Simulation summary

tetragonal Mg₄VO₅ (No. 87) / DFT-r2SCAN / net magnetization: 0.00 Bohr magnetons per atom
monoclinic Fe₂Ni₈Ge (No. 12) / DFT-r2SCAN / minimum swap energy ΔE_swap over pairs of unlike atoms: 0.04 eV
AlTaN2 (P63/mmc) / DFT-r2SCAN / volume: 9.4 A^3/atom
tetragonal LaPd₂Ge₂ (No. 139), neutral vacant palladium site, palladium chemical potential at its upper limit / DFT-r2SCAN / ΔE_f: 1.45 eV
cubic CaCu₃Ir₄O₁₂ (No. 204), compare: mixture / LDA against the same mixture relaxed again / LDA energy relative to the mixture of competing phases: 58 meV atom⁻¹
CaSnO3 (R-3) / DFT-r2SCAN / ρ_calc: 5.14 g/cm3 / energy above the convex hull of competing phases: 12 meV atom⁻¹ / E_coh per atom: 5.23 eV atom⁻¹; vs experiment: CaSnO3 (perovskite type, Pnma): density = 5.572 g/cm³ (X-ray cell volume)
monoclinic BiRuSe (No. 14) / r²SCAN+rVV10 / net magnetization: 0.00 Bohr magnetons per atom
3C-aluminium nitride / DFT-HSE06 / N_v*K* for holes (HSE06): 10.9 / HSE06 hole effective mass along the lightest direction: 1.40 m_0 / HSE06 hole effective mass along the heaviest direction: 1.40 m_0 / HSE06 minimum direct VB1–VB2 splitting near the VBM: 0.00 eV / assured hole complexity factor calculated with the HSE06 hybrid functional: 6.9 / assured valence-band density of states effective mass at the HSE06 level: 5.05 m_0